Calculated properties

crystal & case & theory & remark & result \\
\hline
amorphous HfO2 with 6.7 OH per nm² & reaction O-H* + Hf(NO3)4 → O-Hf(NO3)3* + HNO3 at a full inhibitor layer of (dimethylamino)trimethylsilane (bound by SiMe3(NMe2) + H* → SiC3H9* + C2H7N; 2.5 per nm²), less one molecule per cell,, 1.19 nm² cell, gas at 10 Pa & transition-state theory on optB88-vdW//r²SCAN+rVV10 & not checked against measurements; from a constrained structure, not a true saddle; one patch of a glass that a learned potential made; the true top may be higher; with estimated vibrations & Arrhenius activation energy of the reaction from the adsorbed state (250 °C) 1.36 eV; log10 of the rate constant of the reaction from the adsorbed state in s⁻¹ (250 °C) 0.8; log10 of the reaction probability per collision (250 °C) -0.8 \\
clean (100) surface of TiN & reaction Y(MeCp)3 → C18H20Y* + H* (by C-H scission, on the surface's metal atoms; Y(MeCp)3 = tris(methylcyclopentadienyl)yttrium), 1.16 nm² cell, gas at 10 Pa & transition-state theory on rev-vdW-DF2//r²SCAN+rVV10 & this method missed its lab check on sticking probabilities & Arrhenius activation energy of the reaction from the adsorbed state (250 °C) 1.00 eV; log10 of the rate constant of the reaction from the adsorbed state in s⁻¹ (250 °C) 3.4; log10 of the reverse rate constant in s⁻¹ (250 °C) 3.5; log10 of the reaction probability per collision (250 °C) -6.5 \\
clean (100) facet of Cu & reaction HfCp(NMe2)3 → Hf(NMe2)3* + C5H5* (HfCp(NMe2)3 = (cyclopentadienyl)tris(dimethylamido)hafnium), 1.01 nm² cell, gas at 10 Pa & transition-state theory on r²SCAN+rVV10 & this method missed its lab check on sticking probabilities; a higher saddle may lie on the way; crowded by its periodic images; the adsorbed molecule has a nearly broken bond; with estimated vibrations & Arrhenius activation energy of the reaction from the adsorbed state (250 °C) 0.94 eV; log10 of the prefactor of the reaction from the adsorbed state in s⁻¹ (250 °C) 10.8; log10 of the rate constant of the reaction from the adsorbed state in s⁻¹ (250 °C) 1.8; log10 of the forward rate per site in s⁻¹, ignoring the reverse reaction (250 °C) 1.8 \\
wz-CoO(0001) with 5.7 bridging OH nm⁻², as a model of the native oxide on cobalt & reaction Hf(NO3)4 → Hf(NO3)3* + NO3*, 1.40 nm² cell, gas at 10 Pa & transition-state theory on rev-vdW-DF2//r²SCAN+rVV10 & this method missed its lab check on sticking probabilities; a lower path may exist; includes a rearrangement of the surface; the adsorbed molecule has a nearly broken bond; this method nearly closes the oxide's gap & Arrhenius activation energy of the reaction from the adsorbed state (250 °C) 0.82 eV; log10 of the rate constant of the reaction from the adsorbed state in s⁻¹ (250 °C) 3.4; log10 of the forward rate per site in s⁻¹, ignoring the reverse reaction (250 °C) 3.3 \\